Task: estimate the HISS result for a germanium vacancy (V_Ge) near the interface of SiO2 with (001)-oriented Si0.5Ge0.5 biaxially strained to match silicon (d_int = 2.1 Å in Si0.5Ge0.5 (interface #1), 1NN shell: 2 Ge, 2 Si) (remark: one site in one model; the defect moves or rebonds away from this site; the carrier is trapped on other atoms nearby; its rebonding leaves an atom further out short of a bond; the same calculation in HSE06 missed its lab check).
Answer: defect transition level (-1/-2) above E_V of Si0.5Ge0.5 0.82 eV